Simulation summary

atomic Br adsorbed on Si-terminated tetragonal MoSi2(112) precovered with 6.5 Br per nm², 1.24 nm² cell | rev-vdW-DF2 (remark: the surface itself rearranges; the layer has a lower arrangement that the search missed) | shortest Br-Si distance (adsorbate Br, surface Si) 2.35 Å | shortest Br-Mo distance (adsorbate Br, surface Mo) 2.70 Å